DLPNO-CCSD(T)/CBS//B3LYP-D4 plus ωB97M-V/SMD solvation predicts that the aqueous cleavage of the Si-Br bond of Si(SiH3)3-Br (a cluster model of silicon after a halogen's etch) by HF2⁻ (3 further explicit waters, etchant at 1 mol/L, associative path) (remark: this method missed its lab check) has a ΔG of the adduct intermediate with respect to the separate reactants at 25 °C of -15.7 kJ/mol and a relative free energy of the product complex (PC) at 25 °C, with the sum of the isolated reactants set to zero of -27.9 kJ/mol.

LC-ωPBE-D3(BJ)/SMD//B3LYP-D4 predicts that the aqueous cleavage of the Si-O bond of SiH2(SiH3)-OH (a cluster model of silicon) by H3PO4 (3 further explicit waters, etchant at 1 mol/L, associative path) (remark: this method missed its lab check; a structure keeps a stray imaginary mode) has a ΔG of the adduct intermediate with respect to the separate reactants at 25 °C of 26.9 kJ/mol.

ωB97M-V/C-PCM//B3LYP-D4 predicts that H3PO4-assisted hydrolysis of the Si–Ge bond in the SiGe cluster model SiH2(GeH3)-GeH3 in aqueous solution (3 extra explicit H2O, [etchant] = 1 M, direct route, no adduct) (remark: this method missed its lab check; a structure keeps a stray imaginary mode) has a free energy at 25 °C of the bond-cleaved intermediate with a new group on the centre, relative to the isolated reactants of 127.1 kJ/mol.

r²SCAN-D4/SMD//B3LYP-D4 predicts that the wet-etch step in which aqueous H3O⁺ hydrolyzes the Si-C bond of a Si(OH)3-C(SiH3)3 cluster representing SiC or SiCO (associative pathway, 3 additional explicit waters, etchant concentration 1 mol/L) (remark: this method missed its lab check; a structure keeps a stray imaginary mode; probably too high, as the hydronium must stay beside the bond) has a ΔG of the adduct intermediate with respect to the separate reactants at 25 °C of 88.8 kJ/mol.

LC-ωPBE-D3(BJ)/SMD//B3LYP-D4 predicts that water attack on SiHF2-H with Si–H bond rupture in aqueous media (associative route in pure H₂O, 3 explicit waters in addition to the reactants) (remark: this method missed its lab check; a structure keeps a stray imaginary mode) has a ΔG of the adduct intermediate with respect to the separate reactants at 25 °C of 17.9 kJ/mol.

PBE0-D3(BJ)/SMD//B3LYP-D4 gives the aqueous cleavage of the Si-C bond of Si(OH)F2-CH2SiH3 (a cluster model of SiC or SiCO) by acid hydrolysis with H3O⁺ (3 further explicit waters, etchant at 1 mol/L, associative path) (remark: this method missed its lab check; a structure keeps a stray imaginary mode; probably too high, as the hydronium must stay beside the bond) a ΔG of the adduct intermediate with respect to the separate reactants at 25 °C of 58.0 kJ/mol.

r²SCAN-D4/SMD//B3LYP-D4 gives H3O⁺-assisted hydrolysis of Si(CH3)2F–OSiH3 (a cluster mimicking low-k organosilica) at the Si–O bond in water (associative pathway, 3 additional explicit waters, etchant concentration 1 mol/L) (remark: this method missed its lab check; a structure keeps a stray imaginary mode; probably too high, as the hydronium must stay beside the bond) a ΔG of the adduct intermediate with respect to the separate reactants at 25 °C of 83.8 kJ/mol and a relative free energy of TS2 at 25 °C (Si-O cleavage, separated reactants taken as zero) of 83.9 kJ/mol.